Q: What does r²SCAN+rVV10 give for Ta5Si3As (space group P-1)?
A: The net moment is 0.00 μB/atom.

Task: estimate the VASP (PBE) result for an impurity atom of barium in the Al24Ga12N36 lattice.
Answer: level above the valence edge 1.039 eV, log10 of the hole capture coefficient -13.0 cm³/s, DLTS peak temperature 733 K and radiative electron capture coefficient 0.377 10⁻¹³ cm³/s

Task: estimate the DFT (r2SCAN) result for SmPtSi3 (space group I4mm).
Answer: volume 17.6 Å³/atom

Q: What does DFT (r2SCAN) give for ordered Ba0.5Sr0.5Pd (space group Fm-3m)?
A: The net moment is 0.00 μB/atom.